First-principles data

crystal; space group; method; result
KMn(SeO4)2; P-1; r2SCAN meta-GGA; "crystallographic density D_x 3.56 g/cm3; decomposition energy ΔE_d (compound minus competing phases) 30 meV per atom; cohesive energy per atom 3.88 eV per atom"
hexagonal Sb2Te; -; r²SCAN+rVV10; "crystallographic density D_x 6.46 g/cm3; decomposition energy ΔE_d (compound minus competing phases) 5 meV per atom; cohesive energy per atom 2.77 eV per atom; total density of states (TDOS) at E_F 0.05 per eV per atom"
CaCdSi2O6; #15; r2SCAN meta-GGA; "crystallographic density D_x 4.15 g/cm3; cohesive energy per atom 5.75 eV per atom"
TcRhGeAs; #11; GGA-PBEsol; "crystallographic density D_x 9.64 g/cm3; total density of states (TDOS) at E_F 0.51 per eV per atom"
ThCo2Be2; I4/mmm; GGA-PBE; "crystallographic density D_x 8.92 g/cm3; decomposition energy ΔE_d (compound minus competing phases) 35 meV per atom; cohesive energy per atom 5.02 eV per atom; total density of states (TDOS) at E_F 0.47 per eV per atom"
LaMn12B6; #166; DFT-LDA; "crystallographic density D_x 7.65 g/cm3; total density of states (TDOS) at E_F 1.11 per eV per atom"
CsKH2; #141; r²SCAN+rVV10; "crystallographic density D_x 2.68 g/cm3; decomposition energy ΔE_d (compound minus competing phases) 28 meV per atom; cohesive energy per atom 1.87 eV per atom"
La2(CN2)NCl; #65; r2SCAN meta-GGA; "crystallographic density D_x 4.77 g/cm3; decomposition energy ΔE_d (compound minus competing phases) -96 meV per atom; cohesive energy per atom 6.05 eV per atom"